{"formula": "6-atom niobium nucleus on the clean RuAl(110) surface", "case": "lowest-energy non-flat-lying structure", "xc": "PBEsol", "d_min(Nb-Nb) in the cluster [Å]": 2.53, "shortest distance to a surface Ru atom [Å]": 2.39, "cluster net charge from Bader analysis [e]": 1.35, "ms of the cluster (Hirshfeld, net) [μB]": 0.0, "adhesion energy of the cluster to the support, without cluster relaxation energy (positive = attractive) [eV]": 20.44}
{"formula": "niobium cluster containing 4 atoms, supported on titanium(0001)", "case": "lowest-energy non-flat-lying structure", "xc": "PBEsol", "remark": "the program warned about an electronic state; the slab's magnetism may be an artefact", "d_min(Nb-Nb) in the cluster [Å]": 2.43, "shortest distance to a surface Ti atom [Å]": 2.46, "ms of the cluster (Hirshfeld, net) [μB]": 0.0, "adhesion energy of the cluster to the support, without cluster relaxation energy (positive = attractive) [eV]": 13.31}
{"formula": "a 4-atom Nb cluster on monolayer MoSe2", "case": "lowest flat-lying form", "xc": "r²SCAN+rVV10", "d_min(Nb-Nb) in the cluster [Å]": 2.26, "shortest distance to a surface Se atom [Å]": 2.54, "cluster net charge from Bader analysis [e]": 1.41, "ms of the cluster (Hirshfeld, net) [μB]": 1.1, "adhesion energy of the cluster to the support, without cluster relaxation energy (positive = attractive) [eV]": 3.89}
{"formula": "a 4-atom Nb cluster on Ag(111)", "case": "lowest heaped or upright form", "xc": "r²SCAN+rVV10", "d_min(Nb-Nb) in the cluster [Å]": 2.52, "shortest distance to a surface Ag atom [Å]": 2.81, "cluster net charge from Bader analysis [e]": 1.13, "ms of the cluster (Hirshfeld, net) [μB]": 0.0, "adhesion energy of the cluster to the support, without cluster relaxation energy (positive = attractive) [eV]": 5.81}
{"formula": "Nb_3 on fully CH3-terminated Si(111) (one CH3 on each top Si atom)", "case": "most favorable lying-down configuration", "xc": "r²SCAN+rVV10", "d_min(Nb-Nb) in the cluster [Å]": 2.35, "shortest distance to a surface H atom [Å]": 2.17, "cluster net charge from Bader analysis [e]": 0.40, "ms of the cluster (Hirshfeld, net) [μB]": 0.9, "adhesion energy of the cluster to the support, without cluster relaxation energy (positive = attractive) [eV]": 1.14}